Calculated properties

Compound; Space group; Case; Functional; Remark; Result
Sc6Co8Ir8Si7; Fm-3m; -; r2SCAN meta-GGA; -; bulk modulus 191 GPa
Al2RhO5; P-1; -; r2SCAN meta-GGA; -; formation energy -2.3 eV/atom
HoAgO2; R-3m; -; r2SCAN meta-GGA; -; bulk modulus 121 GPa
Al2V2S5; R-3m; -; r2SCAN+rVV10; -; magnetic moment 0.0 μB/atom
KNaBaMgI6; Cc; -; HSE06 with spin-orbit coupling; -; "spin splitting at the conduction edge in HSE06 0.000 meV; linear coefficient of the conduction edge's spin splitting in HSE06 0.02 eV Å; share of Rashba's pattern in the conduction edge's spins in HSE06 0.00 %; valley splitting of the valence edge in HSE06 0.000 meV; excess of the least direct gap over the band gap with spin-orbit coupling in HSE06 0.03 eV"
MnGa3; P42/mnm; -; r2SCAN meta-GGA; -; theoretical band gap 0.0 eV
Ti7Si3; P63mc; -; r2SCAN meta-GGA; -; formation energy -0.6 eV/atom
FeTiAsSe2; P21/m; -; r2SCAN+rVV10; the magnetic order is undecided; "largest atomic moment 2.86 μB; magnetisation 0.28 T; size of the spin polarisation at Fermi level 42 %"
La2SbO5; P-1; -; r2SCAN+rVV10; -; formation energy -3.0 eV/atom
Cr5CoGa3; I4mm; -; r2SCAN meta-GGA; -; bulk modulus 111 GPa
Ta3Mn3C; P4/mmm; -; r2SCAN meta-GGA; -; bulk modulus 202 GPa
Os3IrB4; P-6m2; non-spin-polarized; r2SCAN meta-GGA; -; bulk modulus 361 GPa
Tl2TiO5; Pnma; -; an optimally tuned hybrid (PBE-based); -; "tuned share of exact exchange at short range 18.6 %; spread of the Wannier function that it's tuned on 1.06 Å²"
LiMn2FeO4; I-42m; -; r2SCAN+U; -; "density 4.04 g/cm³; energy above competing phases 13 meV/atom"
HfZn3; I4/mmm; -; r2SCAN meta-GGA; -; "density 9.73 g/cm³; energy above competing phases 26 meV/atom; cohesive energy 2.91 eV/atom; states at Fermi level 0.53 per eV per atom"
Y2GaP3; Imm2; non-spin-polarized; r2SCAN+rVV10; -; "density 4.25 g/cm³; cohesive energy 5.08 eV/atom; states at Fermi level 0.072 per eV per atom"
Fe2CoCu; P4/mmm; -; r2SCAN meta-GGA; -; "largest atomic moment 3.05 μB; magnetisation 1.94 T; size of the spin polarisation at Fermi level 49 %; lead of parallel spins over the best other order 50 meV per magnetic atom"
Fe2IrBe; P42/mmc; -; r2SCAN meta-GGA; -; formation energy -0.2 eV/atom
Mn2AsTe; I4/mmm; -; r2SCAN meta-GGA; -; "density 4.80 g/cm³; cohesive energy 3.34 eV/atom"
CuFe2GeC2O4F12 (001) surface; C2/c; -; r2SCAN+U+rVV10; may be polar; surface energy 0.7 J/m2
VAsO3; Pnma; -; r2SCAN+U; -; "shear modulus 84 GPa; Young's modulus 213 GPa"
YNbF6; C2/m; -; r2SCAN meta-GGA; -; magnetic moment 0.2 μB/atom
Cd3InCr8AsSe3S12; Pm; -; r2SCAN meta-GGA; -; "magnetisation 0.49 T; lead of parallel spins over the best other order 6 meV per magnetic atom"
PdSi6; P-3m1; -; r2SCAN meta-GGA; -; volume 19 Å³/atom
PbY2ZrO6; R3; -; AFQMC on cohesion (against r2SCAN); -; correction by AFQMC to the cohesive energy 0.13 eV per atom
HfO(CO3); P21/c; -; r2SCAN+rVV10; -; volume 12 Å³/atom
OsSbSe; P21; -; r2SCAN+rVV10; -; magnetic moment 0.0 μB/atom
Ni2CoS6; Pnnm; -; r2SCAN meta-GGA; -; "largest atomic moment 1.21 μB; magnetisation 0.00 T; lead of parallel spins over the best other order -3 meV per magnetic atom"
Cs4SnTe4; I-42m; temperature: 300, carriers: electrons, doping: 19; phonons at Γ and the response to a field (r2SCAN+rVV10); -; "static permittivity, as AMSET was given it 6.9; polar phonon's effective energy 11 meV"
PoTeSe; Cmc21; -; rev-vdW-DF2; -; formation energy 0.0 eV/atom
WSe3; P21/m; -; r2SCAN+rVV10; -; volume 23 Å³/atom
Y11Ta5O28; C2/m; -; r2SCAN meta-GGA; -; largest atomic moment 0.12 μB